Calculated properties

When the LaAuAl(1 0 1) surface [#62] (La-terminated, with LaAu beneath) is calculated with DFT-r2SCAN, the surface energy is 0.82 J/m².
When the F-F pair (F_N–F_N) in hexagonal GaN is calculated with DFT-HSE06, the total spin moment for q = +4 is 0 μB, the total spin moment for q = +2 is 0 μB and the total spin moment for q = 0 is 0 μB.
We ran r2SCAN with HSE06 band edges on a missing Y atom (v_Y) in YAl3N4 [#8] (remark: further charges may be stable) and found that its unpaired electron number in the q = +1 state is 0.00, its unpaired electron number in the q = 0 state is 1, its unpaired electron number in the q = -1 state is 0.00, its unpaired electron number in the q = -2 state is 1 and its unpaired electron number in the q = -3 state is 0.00.
When the Ba2InAlSe5(1 3 0) surface [#36] (terminated by 2 Se, with 2 Se beneath) is calculated with r2SCAN+rVV10, the surface energy is 0.52 J/m².
When Sr on the Zr site (Sr_Zr) in Sr6ZrO8 [#225] (in the growth environment that most promotes this defect) is calculated with r2SCAN with HSE06 band edges (remark: further charges may be stable), the defect formation energy at the valence band maximum (q = -1) is 4.30 eV and the defect formation energy at the valence band maximum (q = -2) is 6.10 eV.
When a neutral missing Ni atom (v_Ni) in half-Heusler MgNiSb [#216] (Ni-rich growth conditions) is calculated with DFT-r2SCAN, the energy of formation with atoms fixed at their unrelaxed positions is 0.56 eV and the change in net magnetic moment is 0.0 μB.
We ran r2SCAN+rVV10 on the TeSe2(01-18) surface [#166] (Se-terminated, with Te beneath) and found that its average surface stress (f_xx + f_yy)/2 (positive in tension) is 0.2 N/m.
We ran DFT-r2SCAN on the K2NiF4-type Ca2GeO4(1 1 0) surface (terminated by a half layer of O, with Ca2GeO2 beneath) and found that its surface energy is 1.05 J/m².
When Si incorporated on the Ga sublattice (Si_Ga) in ordered In0.5Ga0.5N [#122] is calculated with DD-RSH-CAM, the transition level ε(+1/0) measured from the VBM is 1.59 eV and the transition level ε(+1/0) measured down from the CBM is 0.01 eV.
We ran DFT-r2SCAN on the SrAgVO4(0 1 0) surface [#11] (O-terminated, with SrAgVO2 beneath) and found that its position of filled surface states above the valence band edge is 0.13 eV and its average surface stress (f_xx + f_yy)/2 (positive in tension) is 0.7 N/m.
When Tb incorporated on the Sc sublattice (Tb_Sc) in ScNbO4 [#30] (in the growth environment that most promotes this defect) is calculated with r2SCAN with HSE06 band edges (remark: further charges may be stable), the formation energy with the Fermi level at midgap is 0.80 eV.
We ran r2SCAN with HSE06 band edges on vanadium incorporated on the Zn sublattice in ZnBe2Se3 [#9] and found that its ZPL position for electron capture by a center of charge +1 is 2.14 eV, its reorganisation energy λ for electron capture by a centre of charge +1 is 0.36 eV, its ⟨ħω⟩ (e⁻ capture, initial q = +1) is 38 meV, its lower bound on the HR factor for electron capture at charge +1 is 9.4, its classical barrier height E_b for radiationless electron capture at defect charge +1 is 2.20 eV and its luminescence band maximum for radiative capture of an electron by the defect with charge +1 is 1.78 eV.
We ran DFT-r2SCAN on the (11-20) surface of CaRh3B2 [P6/mmm] (ending in half a plane of Rh over CaRhB2) and found that its change in distance of the outermost Rh atoms from the slab midplane on relaxation is -0.07 Å.
When the (10-1) surface of Ba2Yb(BO3)2Cl [P21/m] (ending in Ba (out of BaO) over O, O (out of BaO) and B, from the bulk band edges) is calculated with DFT-r2SCAN, the CBM depth below vacuum is 3.07 eV.
We ran DFT-HSE06 on the CsN3O4(1 0 0) surface [#29] (O-terminated, with Cs and N beneath, from the bulk band edges) and found that its ionization energy is 7.37 eV.
We ran DFT-r2SCAN on a neutral missing W atom (v_W) in TaW3 [#71] (W-rich chemical potential, lattice site 2c, frac. coords. [0.5, 0.5, 0]) and found that its E_f is 4.07 eV.